Calculations on orthorhombic ordered Cd0.25Mg0.75Se0.25Te0.5S0.25 (Pmm2) with WC (remark: doubtful: it includes the strain energy of another functional's geometry) yield an energy relative to the composition-weighted average of CdMg3SeTe3 and CdMg3SeS3 in their Pmm2 forms of 10.01 meV atom⁻¹.